First-principles data

formula, symmetry, system, theory, remark, result
In_Ir in Ir(111) (site depth 2.2 Å), -, -, r2SCAN+rVV10 on rescaled rev-vdW-DF2 geometries, the same calculation in rev-vdW-DF2 missed its lab check on pure metals, "substitution energy (In taken from gaseous InH3 minus 3/2 H2, Ir returned to solid Ir) -1.77 eV; segregation energy (from the like site 4.4 Å deep, negative if this site is favored) -0.33 eV"
decomposition of the WO adsorbate to W and O adatoms on silicon-terminated tetragonal WSi2(112), -, -, harmonic transition-state theory on rev-vdW-DF2, this method missed its lab check on barriers; the surface itself rearranges; the saddle has no imaginary mode on a rigid slab; a much lower path may exist, "log10 of the backward rate constant in s⁻¹ (300 °C, per site at unit coverages) 6.6"
"amorphous mixed oxide of indium, gallium and zinc in the atomic proportions 1:3:2", -, "Zn atom (bonded to 4 O; 2.36 Å from the defect) at an O vacancy holding one H (charge -1; as H on metal; the missing O was bonded to 3 Ga; nearest metals Ga at 1.4 Å, In at 2.1 Å, Zn at 2.4 Å, Ga at 3.3 Å and Ga at 3.4 Å)", HSE06 on r2SCAN geometries, "such values missed their lab check; a learned potential made the glass; metals trap two of the electrons, and in HSE06 such forms are almost never as stable as charge +1", quadrupole coupling C_Q of ⁶⁷Zn -19.0 MHz
nitrogen substituting for oxygen in amorphous indium gallium zinc oxide (In:Ga:Zn = 2:1:3), -, "O site, d(O–Zn) = 1.98, 2.08 Å and d(O–In) = 2.17, 2.22 Å in the defect-free cell, EF = E_CBM, chemical potentials from ½N2 and ½O2", DD-PBE0, "a learned potential made the glass; not checked against measurements, and a related check on crystals missed; a single hole may be bound too weakly; one site in one model", formation energy (charge 0) 4.89 eV
amorphous Al2O3 with 7.2 OH per nm², -, "Si atom (bonded to 2 H, and to O of the surface) of intact adsorbed SiH2, coverage 0.90 per nm²", r2SCAN+rVV10, "one small patch, and a learned potential made the glass; the surface is metastable, as it has a lower form; at best metastable, as a reacted form is lower; a bond of the surface opens", shortest bond length Si-H 1.51 Å; longest bond length Si-H 1.53 Å; bond length Si-O (to the surface) 1.86 Å; height above the adsorbate-free surface's top heavy atom -0.3 Å
missing O atom near the interface of amorphous Al2O3 with amorphous InGaZnO4, -, "5.1 Å deep in a-Al2O3 from interface 1, bonded to 4 Al, for EF at the valence band edge of a-InGaZnO4 and O2 molecules as the reservoir", DFT-HSE06, one site in one model; not checked against measurements, formation energy (charge +1) 3.17 eV; formation energy (charge 0) 6.50 eV
InAs, F-43m, "Ge on In's site at the intrinsic stacking fault on (111), charge +1", PBEsol on rescaled r2SCAN geometries (VASP), not checked against measurements; uncertain by about 0.005 eV from the potential step across the fault, "segregation energy (on the site nearest the fault plane, negative if bound, from the side of the polar fault on which the guest's energy is lower) 0.027 eV; segregation energy (on the lowest site near the fault, negative if bound, from the side of the polar fault on which the guest's energy is lower) 0.001 eV"
"amorphous mixed oxide of indium, gallium and zinc in the atomic proportions 1:1:2", -, "In atom (neighbours O at 2.07, 2.08, 2.14 and 2.15 Å; nearest metal In at 3.00 Å; 2.8 Å from the defect) at an O vacancy holding one H (charge 0; as H on metal; the missing O was bonded to 3 In and 1 Zn; nearest metals Zn at 1.9 Å, In at 2.2 Å, In at 2.8 Å, In at 3.4 Å and Zn at 3.8 Å)", HSE06 on r2SCAN geometries, a learned potential made the glass; this form is never the stable one in HSE06, net s spin on the atom (in its PAW sphere) 0.011 electrons; net p spin on the atom (in its PAW sphere) 0.022 electrons; net d spin on the atom (in its PAW sphere) 0.010 electrons
"amorphous Si3N4 film surface with NH2 and NH site densities of 4.3 and 4.3 nm⁻², respectively", -, "bis(ethylbenzene)molybdenum adsorbed on a full inhibitor layer of acetic acid (bound by AcOH + NH2* → C2H3O2* + NH3; 4.3 per nm²), at a gas pressure of 10 Pa, in a 1.16 nm² simulation cell", transition-state theory on r2SCAN+rVV10, not checked against measurements; crowded by its periodic images; one patch of a glass that a learned potential made; the slab has a lower form; with estimated vibrations, "log10 of the equilibrium fractional coverage by the intact molecule, ignoring reactions (250 °C) -6.1"
"SiH adlayer/TiSi(210) (Si-terminated, b < c < a)", -, 0.97 nm² of surface per periodic cell, optB88-vdW//rev-vdW-DF2, not checked against measurements, "mean formation energy per adsorbate (14.4 per nm², against SiH4(g) and H2(g)) -0.08 eV; mean formation energy per adsorbate (15.4 per nm², against SiH4(g) and H2(g)) 0.03 eV"
the reaction Ti(NH2)F4* → Ti(NH)F4* + H* on N/Ti-terminated TiN(100), -, -, r2SCAN+rVV10//rev-vdW-DF2, the same calculation in rev-vdW-DF2 missed its lab check, activation barrier from the adsorbed reactant 1.32 eV
InGaZnO4 with an amorphous structure, -, "Zn atom (neighbours O at 1.86, 2.07 and 2.10 Å; H at 1.59 Å; nearest metal Ga at 2.72 Å; 1.59 Å from the defect) at interstitial H (charge -1; as H on metal; nearest metals Zn at 1.6 Å, Zn at 1.7 Å, Ga at 2.5 Å, Ga at 2.8 Å and In at 3.5 Å)", HSE06 ΔSCF on r2SCAN geometries, "not checked against measurements; a learned potential made the glass; usually not the lowest form at this charge; includes a lasting rearrangement of the glass; without the cell's charged background, about 0.2 eV higher per unit of positive charge", core-level Zn 2p binding-energy shift (relative to its element's mean in the defect-free film) 0.49 eV